Formula  Space group  Method  Remark  Result  lab value
ZrTaN  P4/nmm  r²SCAN with the coupling to phonons  -  Sommerfeld constant γ from r2SCAN 4.63 mJ/(mol K²)  -
BaAl2O(BO3)2  R32  DFT (r2SCAN)  -  shear modulus G 29 GPa; modulus of elasticity 80 GPa  -
magnesium iron hydride  Fm-3m  HSEsol  -  calculated lowest direct bandgap 4.14 eV; ρ_calc 2.93 g/cm^3  density = 2.76 g/cm³
calcium molybdate  F-43m  DFT (r2SCAN)  -  ρ_calc 1.71 g/cm^3; decomposition energy (negative if stable) 183 meV atom⁻¹; E_coh 5.75 eV atom⁻¹  CaMoO4 (powellite, I41/a): density = 4.34 g/cm³ (average specific gravity of natural samples)
SrIr2O6  P-31m  DFT (r2SCAN)  -  ρ_calc 7.46 g/cm^3; decomposition energy (negative if stable) 11 meV atom⁻¹; E_coh 5.06 eV atom⁻¹  -
TmCrF6  Fm-3m  PBEsol+DMFT at 600 K  4f levels left out  relative DMFT spectral weight of the magnetic ions at the poorer gap edge (taken as 0 for no gap or a gap set by a wide band) 84 %  -
Mn7(HPO4)4(PO4)2  P-1  r²SCAN+U  -  shear modulus G 41 GPa; modulus of elasticity 107 GPa  -
LaThH4  I41/amd  DFT (r2SCAN)  -  shear modulus G 38 GPa; modulus of elasticity 99 GPa  -